Computed values

We ran mBEEF on W3PN2 [P-62c, No. 190] (remark: doubtful: the cell and its end members may not have kept one structure) and found that its mixing energy relative to WN and WP in the P-6m2 structure is 266.4 meV atom⁻¹. When W3P2N [P-62c, No. 190] is calculated with RPA@r2SCAN (remark: doubtful: the cell and its end members may not have kept one structure), the mixing energy relative to WN and WP in the P-6m2 structure is 261.0 meV atom⁻¹.